{"formula": "Bi2SeS2", "sg": "R-3m, rhombohedral", "xc": "r2SCAN with the gap of HSE06, with independent particles", "thin-film extinction coefficient (k) at λ = 365 nm": 3.39, "thin-film refractive index (n) at λ = 365 nm": 4.51}
{"formula": "TiSn6O8", "sg": "P21/c", "xc": "DFT-r2SCAN", "volume per atom [Å³ per atom]": 17}
{"formula": "CuZn2AlSe4", "sg": "I-42m", "xc": "DFT-r2SCAN", "B_0 [GPa]": 68}
{"formula": "Sn2P2Se6", "sg": "R-3", "case": "temperature: 600, bands: hse06, carriers: holes, doping: 19", "xc": "strained cells' levels (r2SCAN, without spin-orbit coupling)", "valence-band deformation potential [eV]": 2.2}